Simulation summary

Crystal & System & Method & Remark & Mean bond length ⟨r⟩ of the stretching bonds [Å] & Cartesian force constant of the bonded pair projected onto the bond axis [eV/Å²] & Participation of the named motion in the band [%] \\
\hline
α-cristobalite SiO$_2$(101) surface with 4.9 single silanol groups per nm² & band of the Si-O stretch of O bonded to Hf and Si (one mode per cell) at the reacting site after the step O-H* + Hf(MeCp)2Me(OMe) → O-Hf(MeCp)2(OMe)* + CH4, in-plane cell area of 1.6 nm² & r2SCAN+rVV10 & the product may have lower forms & 1.596 & 28.7 & 50 \\